First-principles data

crystal  symmetry  system  method  remark  result
alpha-quartz SiO2  -  C_{Si}–C_{O} complex, lowest formation energy configuration for each q  DFT-HSE06  the supercell may bias an open shell's anisotropy; not checked against measurements  ∂E^f/∂ε_biax, (001) plane, tensile ε > 0, q = +1, E_F = VBM 207 meV/%; rate of change of the formation energy with uniaxial-stress tensile strain along [100], q = +1, Fermi energy at the valence band edge, lowest value over orientations 63 meV/%; maximum strain derivative of the defect formation energy over orientations, uniaxial tension along [100], charge state +1, Fermi level at the VBM 170 meV/%
Mo3Al8  C2/m  Mo_{i}, β = 101°  RPBE + transition-state theory with r²SCAN vibrations  the same calculation in r2SCAN missed its lab check on diffusion in compounds; its lowest form is Mo on Al's site plus Al interstitial; a lower path may exist; the path runs obliquely to this direction  log10(D_defect,c / cm² s⁻¹) at 300 °C -11.4
attack of aqueous F⁻, accompanied by NH4⁺, that breaks the Si–Si bond of the Si cluster model SiH(SiH3)(OH)-SiH3  -  microsolvated by 3 additional H2O, c(preassociated etchant) = 1 mol/L, associative path  DLPNO-CCSD(T)/CBS//B3LYP-D4 plus ωB97M-V/SMD solvation  this method missed its lab check  activation free energy at 25 °C (largest rise from the reactants or any earlier minimum) 70.2 kJ/mol; log₁₀(k_TST/s⁻¹) per bond (25 °C, [preassociated etchant] = 1 M) 0.5
bixbyite In2O3  Ia-3  Mo_{In}–Ga_{In} complex, charge +1, spin 1, on the In site with 6 O at a mean 2.18 Å and the In site with 6 O at a mean 2.19 Å, about C1 symmetry, nucleus: In with 6 O at 2.13 to 2.27 Å, 3.33 Å from the atom with the most spin  r²SCAN on HSE06 geometries  the isotropic part lacks core polarization  isotropic hyperfine coupling constant a_iso for ¹¹⁵In 110 MHz; ¹¹⁵In dipolar hyperfine coupling T (A∥ = A_iso + 2T) 1.16 MHz